DFT results

| compound | case | theory | remark | stable charge with the Fermi level at the VBM of amorphous In2O3 [e] | stable charge with the Fermi level at the CBM of amorphous In2O3 [e] |
|---|---|---|---|---|---|
| V_O + N near the interface of a-HfO2 on a-In2O3 | 5.4 Å into the amorphous HfO2 from interface 1 | DFT-r2SCAN | one site in one model; shallow levels aren't counted; the defect moves or rebonds away from this site; includes a wider rearrangement of the stack | 4 | -1 |